Computed values

According to DFT (LDA), Sc1 Zr5 in P-62m has a computed energy gap of 0.00 eV.
At the DFT-HSE06 level, La1 S6 Sb1 Sn1 in P312 shows a formation energy from the elements of -0.76 eV per atom.
According to DFT-r2SCAN, Hf3 P4 V1 in P3m1 (remark: doubtful) has a largest local magnetic moment (spin contribution) of 1.744 μ_B.
According to r2SCAN+D3(BJ), CsAuPbTe2 in Cmme (on the lattice of CsAuCdTe2) has a computed energy gap of 0.40 eV.
At the MACE-MPA-0 (machine-learned potential) level, C1 Li1 Ni1 Rh2 in P4/mmm shows an average volume per atom of 12.1 Å^3/atom.
According to DFT-r2SCAN, Mg5ZnO6 in P4/mmm (+1% biaxial strain in the (001) plane) has a computed energy gap of 3.56 eV.
At the DFT-PBEsol level, Ag2 Cu3 Ta1 in P4mm shows a frequency of the lowest Γ-point optical mode (negative values denote imaginary frequencies) of 74.83 cm^-1.
According to DFT (LDA), HfNi2Si2 in I4/mmm (-1% uniaxial strain along [001]) has an average volume per atom of 12.9 Å^3/atom.
At the OFR2 level, BaCdPt2Ga in I-4m2 shows a computed energy gap of 0.00 eV.
At the rMS-RPBEl level, C1 Hf1 N3 Zr3 in Amm2 shows a computed energy gap of 0.00 eV.
According to DFT-r2SCAN, Cd1 Ga2 Se2 in R-3m (remark: doubtful) has a mean electronic dielectric constant ε∞ of 11.23 and a polarization-averaged long-wavelength refractive index of 3.352.
According to WC, hexagonal Ni3Sn has a N(E) within ~0.2 eV of EF of 0.594 states/eV per atom.
At the vdW-DF3-opt1 level, Al2 Cr1 Ga2 in Fmmm shows an average volume per atom of 17.7 Å^3/atom.
At the r2SCAN+rVV10 level, Ni1 Si1 V1 in C2/m shows a computed energy gap of 0.00 eV.
At the MACE-MPA-0 (machine-learned potential) level, Al1 As1 S1 Zn1 in R3m (biaxially strained by -3.6% in the (0001) plane, cell otherwise fixed) shows an E_strained − E_unstrained of 32.48 meV per atom and an average in-plane stress (tensile positive) of -7.128 GPa.
At the DFT-r2SCAN level, HfMoGe in Pnma (+1.5% uniaxial strain along [010], other dimensions held) shows a frequency of the lowest Γ-point optical mode (negative values denote imaginary frequencies) of 84.84 cm^-1.
According to DFT-r2SCAN, Cu2 S3 Sn1 in Cc (uniaxial [001] strain of +1%, laterally clamped) has an E_strained − E_unstrained of 0.735 meV per atom and a uniaxial stress (tension positive) of 1.177 GPa.
According to DFT-r2SCAN, Co1 Cu1 Ge2 Hf2 in P3m1 has a N(E) within ~0.2 eV of EF of 0.238 states/eV per atom.
According to DFT-PBEsol, Ga1 Hf2 Zn1 in P4/mmm has an average volume per atom of 17.5 Å^3/atom.
At the DFT-PBEsol level, Cl6 Rh1 Sr1 in R-3m shows a largest local magnetic moment (spin contribution) of 0.526 μ_B.
At the PET-MAD-S 1.6 (machine-learned potential) level, NaIn3P2Te2 in P-4m2 shows a frequency of the lowest Γ-point optical mode (negative values denote imaginary frequencies) of 30.85 cm^-1.
At the DFT-PBEsol level, LuInN2 in I41/amd shows an average volume per atom of 12.9 Å^3/atom.
According to DFT-r2SCAN, EuFCl in P4/nmm has a net spin moment of 2.33 μB/atom.
According to ωB97X, Au1 In1 S2 in R-3m has a computed minimum direct energy gap of 6.554 eV.